Computed values

Fe2CoPt3Ni2 in Pmmm, neutral Pt vacancy (next to 4 Fe, 4 Ni and 4 Pt), 32-atom cell by PBEsol -> density of states within about 0.4 eV of the Fermi energy 0.834 states/eV per atom, spin polarization around the Fermi energy -37.39 %, M_tot per cell 40.55 Bohr magnetons, maximum site-projected spin moment 3.069 Bohr magnetons
Ca4IrCu in C2/c, neutral Cu vacancy, 24-atom cell, from the pure elements by HSE06 (remark: doubtful: it includes the strain energy of another functional's geometry) -> E_f 0.19 eV
Ag3SbTe4 in C2/m, No. 12 by HSE06 -> density of states within about 0.4 eV of the Fermi energy 0.371 states/eV per atom
ScAu3O6 (scandium gold oxide) in P-1, No. 2, P-for-O substitution (site 2 of 3), 5.56% P by PBEsol -> M_tot per cell 1 Bohr magnetons, maximum site-projected spin moment 0.302 Bohr magnetons
SrTa4O11 in P6322, Cu substituting for Ta (site 1 of 2), 1 in 8 by HSE06 -> calculated largest spacing between adjacent energy levels near the Fermi level 3.505 eV, calculated gap between the highest occupied and lowest unoccupied levels 1.419 eV
Al7As3Sb4 in R3m, No. 160, Se-for-As substitution (site 2 of 3), 1 in 12 by r2SCAN -> calculated largest spacing between adjacent energy levels near the Fermi level 0.532 eV, calculated gap between the highest occupied and lowest unoccupied levels 0.000 eV
LiCdI3 (lithium cadmium iodide) in C2/m, No. 12, sheet, 2 layers by r²SCAN-L -> E_vac − E_CBM 3.41 eV
Nb2Se (niobium selenide), Sb-for-Nb substitution (13-fold site) in a sheet, 1 in 16 by HSE06 (remark: doubtful) -> work function φ 4.01 eV